Computed values

Crystal  Symmetry  Case  Functional  Remark  Mean electron effective mass [electron masses]  measured
MgCd2Zn3Te6  P3m1, No. 156  -  HLE16  -  0.17  -
Au2MgSiSeTe3  P1, No. 1  -  EV93  -  0.77  -
LiBaBiICl5  P1  -  LDA  -  0.72  -
C14H12N2O4  P-1  -1.6% biaxial strain in the (001) plane  HSE06+D3  doubtful: the cell may not be fully relaxed  2.81  -
Be2Hg3SSe4  R3m, No. 160  -  r2SCAN  doubtful: the gap is so narrow that the bands may be inverted  0.04  -
Mg3ZnPb2S4Se2  P1, No. 1  using the Mg3ZnCd2S4Se2 cell parameters  r2SCAN  doubtful: this method may have relaxed the cell to another structure than the given one  0.71  -
hexagonal Y2O3  P-3m1, No. 164  -  mBJ  -  0.90  -
Pb5ZnSeTe5  P3m1, No. 156  -  HSE06  -  0.18  -
delafossite CuGaO2  R-3m  +2.25% shear strain between [1-100] and [0001]  r2SCAN  -  0.48  -
Ag3AsO3  R3c, No. 161  -  PBEsol  -  1.15  -
1:2 ordered perovskite Ba3MgTa2O9  -  at a pressure of 9 GPa  MS2  -  0.67  -
CsAgAu2Se2  C2/m  +1.6% biaxial strain in the (001) plane  LAK  -  0.41  -
NaIF6  R-3m, No. 166  -  PBEsol  doubtful  2.88  -
Li3AuI4  Amm2, No. 38  -  PBEsol  -  0.23  -
gamma-Ge3N4  -  -  r2SCAN  -  0.39  -
HgF2  Pnma, No. 62  -  HLE17  -  0.34  -
SO2  Aea2, No. 41  at a pressure of 1.5 GPa  HSE12s  -  2.07  -
La2STeH2  P-3m1, No. 164  ε_[1-100] = +3%, uniaxial  HSE06  -  0.31  -
CO  Pnma  -  LMBJ  -  2.20  -
Sc2SeTe2  R3m, No. 160  -  r2SCAN+rVV10  -  0.55  -
AlBN2  Pmm2, No. 25  at a pressure of 8 GPa  r2SCAN+rVV10  -  0.58  -
corundum-type In2O3  R-3c, No. 167  ε_[1-100] = -4.5%, uniaxial  mBJ  -  0.28  unstrained In2O3 (cubic, Ia-3): electron mass = 0.3 m_e
Ba3SSe2  P-3m1, No. 164  -  PBEsol  -  0.41  -
Ga4C2SSe  I-4, No. 82  -  PBEsol  -  0.26  -